First-principles data

When neutral Vac(Cu) in SrCuInSe3 (P2_1/m) (supercell of 24 atoms) is calculated with HSE06 (remark: doubtful), the total magnetic moment per cell is 0.000 μ_B and the largest on-site spin moment is 0.000 μ_B. We ran r²SCAN on a (100)-oriented EuNiGe3 surface (I4mm) (6.4 Å thin film) and found that its E_vac − EF is 4.0 eV. We ran PET-MAD-S 1.6 (machine-learned potential) on a (010)-oriented NbCoAs surface (Pnma) (3.7 Å thin film) and found that its surface energy γ is 1.9 J m⁻². When TaPt2S2Se4 (P3m1) is calculated with HSE06+D3(BJ), the electronic density of states near the Fermi level (within about 0.4 eV) is 0.182 states/eV per atom. We ran r²SCAN on Rh(Co) (site 2 of 3) in La2Co3RuGe4 (C222) (1 out of 9) and found that its electronic density of states near the Fermi level (within about 0.4 eV) is 0.560 states/eV per atom, its spin polarization around the Fermi energy is 9.59 % and its largest on-site spin moment is 0.946 μ_B. When S(N) (site 1 of 3) in YScN2 (C2) (1 out of 24) is calculated with r²SCAN, the unit-cell edge length a is 5.811 Å, the b is 10.05 Å, the c lattice constant is 5.809 Å, the mean dopant–neighbour distance over the 6 closest atoms is 2.550 Å and the relative change in volume per atom is 1.958 %. We ran HSE06 on a neutral P-on-S antisite in a sheet of Ag2CdP2S6 (33-atom cell) (remark: doubtful) and found that its electron affinity (EA) is 5.1 eV. When Cu(Zn) (site 1 of 2) in Zn2SnSiAs4 (I-4) (1 out of 8) is calculated with LDA, the calculated width of the largest electronic gap close to EF is 0.346 eV and the calculated gap between the highest occupied and lowest unoccupied levels is 0.000 eV. We ran HSEsol on a (100)-oriented NaAgF2 surface (C2/m) (13.6 Å thin film) and found that its calculated direct band gap is 3.833 eV. When MgV2P2O10 (C2/m) is calculated with BEEF-vdW, the calculated width of the largest electronic gap close to EF is 1.651 eV and the calculated gap between the highest occupied and lowest unoccupied levels is 0.902 eV. When Ag3Au5Al6 (Amm2) is calculated with mBEEF (remark: doubtful: it includes the strain energy of another functional's geometry), the enthalpy of formation is -0.4 eV atom⁻¹. When Bi(Nb) in wolframite-type scandium niobate (1 out of 4) is calculated with HSE06, the energy of substitution is 7.6 eV. When Si(Sb) in In3SbS6 (P2_1/m) (1 out of 4) is calculated with r2SCAN+rVV10, the total magnetic moment per cell is 1 μ_B and the largest on-site spin moment is 0.283 μ_B. We ran PET-MAD-S 1.6 (machine-learned potential) on a (100)-oriented Pd8SbSe2 surface (C2/m) (7.0 Å thin film) and found that its surface energy γ is 0.7 J m⁻². When the (100) face of Zn3Sb2 (trizinc diantimonide) (P-1) (12.7 Å thin film) is calculated with PBEsol, the IP is 4.4 eV. When neutral Hf(i) in HfTiN (C2/m) (supercell of 36 atoms) is calculated with SOGGA11, the electronic density of states near the Fermi level (within about 0.4 eV) is 0.654 states/eV per atom.